First-principles data

ZnO, antimony substituting for zinc, charge +2, spin 1/2, about C3v symmetry, nucleus: Zn with 4 O at 1.93 to 2.09 Å, 3.35 Å from the atom with the most spin, mean of 3 alike | r2SCAN on HSE06 geometries (remark: this charge is never the stable one) | CQ(⁶⁷Zn) 22.5 MHz | Voronoi spin population of the atom 0.003 electrons